Computed values

Task: estimate the r2SCAN+rVV10 result for R-3m LaCuO2(01-12) on I41/a CaZnF4(101).
Answer: W_sep 1.11 J m-2, shortest nearest-neighbour distance across the interface 1.89 angstrom and interface dipole barrier -0.629 eV

Q: What does r2SCAN meta-GGA give for a Ti3La electrode on amorphous Al2O3 (remark: a learned potential made the glass; this method failed a lab check: effective work function on HfO₂)?
A: The EWF is 3.46 eV.

Q: What does r2SCAN+rVV10 with HSE06 band edges give for Pm-3m LaAlO3 (110) covered by Fm-3m Cu (111), lattice match 2 (remark: this method failed a lab check: a barrier's change between two metals on one substrate)?
A: The electron injection barrier is 1.17 eV and the hole injection barrier is 3.70 eV.

Task: estimate the r2SCAN+rVV10 with HSE06 band edges result for the Fdd2 Au2O3 (010)/C2/m SrBi2O4 (100) heterojunction.
Answer: valence band offset of Au2O3 with respect to SrBi2O4 0.660 eV and conduction band offset of Au2O3 with respect to SrBi2O4 -0.373 eV